DFT results

With the study of a defect (r2SCAN, against HSE06's band edges), we obtain for In on P's site in beta-ZnP2 (P21/c) a defect formation energy at mid-gap under the most favorable growth conditions of 1.49 eV.

With the study of a defect (r2SCAN, against HSE06's band edges, with one trapped carrier's self-interaction removed), we obtain for Cu on Zn's site in ZnAlPS (R3m) a defect formation energy at mid-gap under the most favorable growth conditions of 0.39 eV.

With the study of a defect (r2SCAN, against HSE06's band edges), we obtain for Pd_Al in Ag2Al2Se3S (C2, No. 5) a defect formation energy at mid-gap under the most favorable growth conditions of 1.77 eV and a formation energy of the defect on its preferred site (Fermi level at midgap, most favourable chemical potentials) of 1.77 eV.

With the study of a defect (r2SCAN, against HSE06's band edges), we obtain for Ti_Cu in Cu2GeTeS2 (Imm2, No. 44) a defect formation energy at mid-gap under the most favorable growth conditions of 2.19 eV.

Calculations on interstitial Si in La3Al5O12 (Ia-3d) with the study of a defect (r2SCAN, against HSE06's band edges) yield a defect formation energy at mid-gap under the most favorable growth conditions of 0.68 eV and an interstitial formation energy at mid-gap (elemental reference) of 0.68 eV.

With the study of a defect (r2SCAN, against HSE06's band edges), we obtain for Ni_i in GeSi3 (P-4m2, No. 115) a defect formation energy at mid-gap under the most favorable growth conditions of 2.09 eV and an interstitial formation energy at mid-gap (elemental reference) of 1.04 eV.

Calculations on Na_i in β-magnesium molybdate with the study of a defect (r2SCAN, against HSE06's band edges, with one trapped carrier's self-interaction removed) yield a defect formation energy at mid-gap under the most favorable growth conditions of 0.21 eV and an interstitial formation energy at mid-gap (elemental reference) of -2.02 eV.

With the study of a defect (r2SCAN, against HSE06's band edges), we obtain for Ni on Cu's site in Cu3VSe4 (P-43m) a defect formation energy at mid-gap under the most favorable growth conditions of 0.16 eV.

Calculations on Cu_i in SnTaO3 (C2, No. 5) with the study of a defect (r2SCAN, against HSE06's band edges) yield a defect formation energy at mid-gap under the most favorable growth conditions of -0.81 eV and an interstitial formation energy at mid-gap (elemental reference) of -0.81 eV.

With the study of a defect (r2SCAN, against HSE06's band edges), we obtain for Ni_i in Bi3Ga5O12 (Ia-3d, No. 230) a defect formation energy at mid-gap under the most favorable growth conditions of 3.18 eV and an interstitial formation energy at mid-gap (elemental reference) of 2.86 eV.

With the study of a defect (r2SCAN+rVV10, against HSE06's band edges), we obtain for As_S in AgGaTeS (Cc, No. 9) a defect formation energy at mid-gap under the most favorable growth conditions of 0.58 eV.

With the study of a defect (r2SCAN, against HSE06's band edges), we obtain for S_i in magnesium zirconium trioxide (MgZrO3) (R3c, No. 161) a defect formation energy at mid-gap under the most favorable growth conditions of 4.58 eV and an interstitial formation energy at mid-gap (elemental reference) of 4.58 eV.

With the study of a defect (r2SCAN, against HSE06's band edges), we obtain for Na_Cd in CuCd2GaTe4 (I-4, No. 82) a defect formation energy at mid-gap under the most favorable growth conditions of 0.26 eV.

With the study of a defect (r2SCAN, against HSE06's band edges), we obtain for Sb_Ge in rutile germanium(IV) oxide (P4_2/mnm, No. 136) a defect formation energy at mid-gap under the most favorable growth conditions of -0.12 eV.

Calculations on Se_i in MgAl2GeN4 (I-42m, No. 121) with the study of a defect (r2SCAN, against HSE06's band edges) yield a defect formation energy at mid-gap under the most favorable growth conditions of 9.51 eV and an interstitial formation energy at mid-gap (elemental reference) of 7.44 eV.

Calculations on Ru_V in Wadsley–Roth Nb9VO25 with the study of a defect (r2SCAN, against HSE06's band edges) yield a defect formation energy at mid-gap under the most favorable growth conditions of 0.89 eV.

With the study of a defect (r2SCAN, against HSE06's band edges), we obtain for B_Si in X2 phase yttrium oxyorthosilicate a defect formation energy at mid-gap under the most favorable growth conditions of 0.33 eV.

Calculations on Co on Bi's site in SrBi2O4 (C2/m) with the study of a defect (r2SCAN+rVV10, against HSE06's band edges) yield a defect formation energy at mid-gap under the most favorable growth conditions of 1.24 eV.

With the study of a defect (r2SCAN, against HSE06's band edges), we obtain for Al_Te in TeSO4 (Cc, No. 9) a defect formation energy at mid-gap under the most favorable growth conditions of 1.72 eV.

Calculations on Cl_i in In4As3P (Pmm2, No. 25) with the study of a defect (r2SCAN+rVV10, against HSE06's band edges) yield a defect formation energy at mid-gap under the most favorable growth conditions of 2.25 eV and an interstitial formation energy at mid-gap (elemental reference) of 0.54 eV.

Calculations on In_Si in zincblende carborundum with the study of a defect (r2SCAN, against HSE06's band edges, with one trapped carrier's self-interaction removed) yield a defect formation energy at mid-gap under the most favorable growth conditions of 3.71 eV.

With the study of a defect (r2SCAN, against HSE06's band edges), we obtain for Ag on Zn's site in CdZnSi2P4 (I-4) a defect formation energy at mid-gap under the most favorable growth conditions of 0.19 eV and a formation energy of the defect on its preferred site (Fermi level at midgap, most favourable chemical potentials) of 0.19 eV.

Calculations on C on N's site in InAl3N4 (Cm) with the study of a defect (r2SCAN, against HSE06's band edges) yield a defect formation energy at mid-gap under the most favorable growth conditions of 4.03 eV.

With the study of a defect (r2SCAN, against HSE06's band edges, with one trapped carrier's self-interaction removed), we obtain for Mg_Ga in β-gallium sesquiselenide (Cc, No. 9) a defect formation energy at mid-gap under the most favorable growth conditions of 0.33 eV and a formation energy of the defect on its preferred site (Fermi level at midgap, most favourable chemical potentials) of 0.33 eV.

With the study of a defect (r2SCAN+rVV10, against HSE06's band edges), we obtain for I_i in GaAlSb2 (P-4m2, No. 115) a defect formation energy at mid-gap under the most favorable growth conditions of 3.54 eV.

Calculations on Ag_i in Bi2MoO6 (Aea2, No. 41) with the study of a defect (r2SCAN, against HSE06's band edges) yield a defect formation energy at mid-gap under the most favorable growth conditions of 2.16 eV and an interstitial formation energy at mid-gap (elemental reference) of 2.16 eV.

Calculations on Na_Mg in MgCd3Te4 (Amm2, No. 38) with the study of a defect (r2SCAN+rVV10, against HSE06's band edges, with one trapped carrier's self-interaction removed) yield a defect formation energy at mid-gap under the most favorable growth conditions of 0.51 eV.

Calculations on Ga_Sn in SnPOF7 (Pbca, No. 61) with the study of a defect (r2SCAN+rVV10, against HSE06's band edges) yield a defect formation energy at mid-gap under the most favorable growth conditions of 2.25 eV.

Calculations on interstitial H in Al2SnO4 (Ama2) with the study of a defect (r2SCAN, against HSE06's band edges) yield a defect formation energy at mid-gap under the most favorable growth conditions of 1.40 eV.

With the study of a defect (r2SCAN+rVV10, against HSE06's band edges), we obtain for As_Te in Cd2ZnTe3 (Cc, No. 9) a defect formation energy at mid-gap under the most favorable growth conditions of 0.24 eV and a formation energy of the defect on its preferred site (Fermi level at midgap, most favourable chemical potentials) of 0.24 eV.

Calculations on Ga_Ti in Sr4Ti3O10 (I4/mmm, No. 139) with the study of a defect (r2SCAN, against HSE06's band edges, with one trapped carrier's self-interaction removed) yield a defect formation energy at mid-gap under the most favorable growth conditions of -0.03 eV.

Calculations on Ag_i in BT4 (BaTi4O9) (Pmmn, No. 59) with the study of a defect (r2SCAN, against HSE06's band edges) yield a defect formation energy at mid-gap under the most favorable growth conditions of 1.15 eV and an interstitial formation energy at mid-gap (elemental reference) of 1.15 eV.